DFT results

[ωB97M-V//r²SCAN+rVV10] a-HfO2 with an OH site density of 6.7 sites/nm², reaction O-H* + Hf(MeCp)2Me2 → O-Hf(MeCp)2Me* + CH4 (Hf(MeCp)2Me2 = dimethylbis(methylcyclopentadienyl)hafnium) at a full inhibitor layer of acetylacetone (enol) (bound by Hacac + OH* → C5H7O2* + H2O; 3.3 per nm²), less one molecule per cell,, 1.19 nm² surface unit cell (remark: not checked against measurements; a surface atom is drawn up, over an unknown barrier; an unconfirmed saddle; one patch of a glass that a learned potential made): transition-state energy relative to the separated reactants = 1.24 eV, activation barrier from the adsorbed state = 2.06 eV, transition-state energy difference between the inhibited and uninhibited surfaces (inhibited − uninhibited, each at its best site) = 1.67 eV
[r²SCAN+rVV10] bare W(110), reaction HfCp2Cl2 → C10H9Cl2Hf* + H* (by C-H scission; HfCp2Cl2 = dichlorobis(cyclopentadienyl)hafnium) at a full inhibitor layer of butanethiol (bound by BuSH → C4H9S* + ½ H2; 6.1 per nm²), 1.48 nm² cell (remark: not checked against measurements; from a constrained structure, not a true saddle; the inhibitors move aside, over an unknown barrier): transition-state energy relative to the separated reactants = 6.47 eV, activation barrier from the adsorbed state = 6.85 eV, transition-state energy difference between the inhibited and uninhibited surfaces (inhibited − uninhibited, each at its best site) = 8.80 eV